Simulation summary

Y2Zr4Al3C3 (C2/c)
functional: r2SCAN
mean Bader basin volume (Y): 16.3 Å³
mean Bader basin volume (Zr): 14.5 Å³
mean Bader basin volume (Al): 26.9 Å³
mean Bader basin volume (C): 15.8 Å³

C₈H₁₆CuN₆O₇ (P1̄)
functional: r2SCAN+rVV10
mean Bader basin volume (Cu): 10.2 Å³
mean Bader basin volume (C): 8.7 Å³
mean Bader basin volume (O): 17.3 Å³
mean Bader basin volume (N): 13.5 Å³
mean Bader basin volume (H): 3.4 Å³